| Compound | Space group | Functional | Remark | Energy of formation [eV/atom] |
|---|---|---|---|---|
| In1 Li1 Ni1 Zr1 | P4/nmm, No. 129 | HSE06 hybrid DFT | doubtful: it includes the strain energy of another functional's geometry | -0.25 |